Simulation summary

- gaseous c-Si6H12, name: cyclohexasilane: ωB97M-V//ωB97X-D3(BJ) Si 3p character of the orbital vacated on vertical ionization 89 %, H 1s character of the orbital vacated on vertical ionization 5 %, fraction of the vertically ionized orbital outside the occupied free-atom shells 5 %, hole-orbital RMS radius (vertical ionisation) 2.4 Å
- gaseous SiMe2Et, name: ethyldimethylsilicon: ωB97M-V//ωB97X-D3(BJ) Si 3p character of the orbital vacated on vertical ionization 66 %, H 1s character of the orbital vacated on vertical ionization 11 %, Si 3s character of the orbital vacated on vertical ionization 11 %, C 2p character of the orbital vacated on vertical ionization 8 %, hole-orbital RMS radius (vertical ionisation) 1.7 Å
- gaseous SiH2(NMe3), name: dihydrido(trimethylamine)silicon: ωB97M-V//ωB97X-D3(BJ) Si 3p character of the orbital vacated on vertical ionization 64 %, Si 3s character of the orbital vacated on vertical ionization 22 %, H 1s character of the orbital vacated on vertical ionization 10 %, hole-orbital RMS radius (vertical ionisation) 1.6 Å
- gaseous SiMe, name: methylsilicon: ωB97M-V//ωB97X-D3(BJ) Si 3p character of the orbital vacated on vertical ionization 94 %, H 1s character of the orbital vacated on vertical ionization 5 %, hole-orbital RMS radius (vertical ionisation) 1.7 Å
- gaseous SiMeBr, name: bromo(methyl)silicon: ωB97M-V//ωB97X-D3(BJ) Si 3p character of the orbital vacated on vertical ionization 34 %, Si 3s character of the orbital vacated on vertical ionization 25 %, Br 4p character of the orbital vacated on vertical ionization 20 %, C 2p character of the orbital vacated on vertical ionization 13 %, hole-orbital RMS radius (vertical ionisation) 1.9 Å
- gaseous Mg(SiH3)2, name: bis(silyl)magnesium: ωB97M-V//ωB97X-D3(BJ) Si 3p character of the orbital vacated on vertical ionization 74 %, Si 3s character of the orbital vacated on vertical ionization 10 %, H 1s character of the orbital vacated on vertical ionization 7 %, fraction of the vertically ionized orbital outside the occupied free-atom shells 8 %, hole-orbital RMS radius (vertical ionisation) 2.5 Å
- gaseous SiEt, name: ethylsilicon: ωB97M-V//ωB97X-D3(BJ) Si 3p character of the orbital vacated on vertical ionization 94 %, hole-orbital RMS radius (vertical ionisation) 1.7 Å